## pyrite-type palladium diselenide, neutral palladium vacancy, 24-atom simulation cell
PBE results
average outward breathing displacement of the defect's nearest neighbours: 0.042 Å
greatest distance moved by any host atom: 0.070 Å

## lithium gallium aluminum oxide Li2GaAlO4 (C2/m), neutral aluminum vacancy, 32-atom simulation cell
PBEsol results
average outward breathing displacement of the defect's nearest neighbours: 0.161 Å
greatest distance moved by any host atom: 0.190 Å

## ruthenium zinc boride RuZnB4 (Pmm2), neutral boron vacancy (site 2 of 2), 24-atom simulation cell
PBE results
average outward breathing displacement of the defect's nearest neighbours: -0.027 Å
greatest distance moved by any host atom: 0.179 Å

## Pt3In5Al intermetallic (P3m1), neutral aluminum vacancy, 36-atom simulation cell
PBEsol results
average outward breathing displacement of the defect's nearest neighbours: 0.209 Å
greatest distance moved by any host atom: 0.305 Å

## TaWMo2 intermetallic (Fm-3m), neutral tantalum vacancy, 32-atom simulation cell
PBEsol results
average outward breathing displacement of the defect's nearest neighbours: -0.048 Å
greatest distance moved by any host atom: 0.048 Å

## lutetium aluminum oxide LuAl3O6 (R3), neutral aluminum vacancy (site 1 of 3), 40-atom simulation cell
r²SCAN results
average outward breathing displacement of the defect's nearest neighbours: 0.201 Å
greatest distance moved by any host atom: 0.466 Å

## ReSTe (I-4m2), neutral sulfur vacancy, 24-atom simulation cell
PBEsol results
average outward breathing displacement of the defect's nearest neighbours: -0.024 Å
greatest distance moved by any host atom: 0.060 Å

## Ge3N4 (germanium nitride) (I-43d), neutral nitrogen vacancy, 28-atom simulation cell
PBEsol results
average outward breathing displacement of the defect's nearest neighbours: -0.099 Å
greatest distance moved by any host atom: 0.127 Å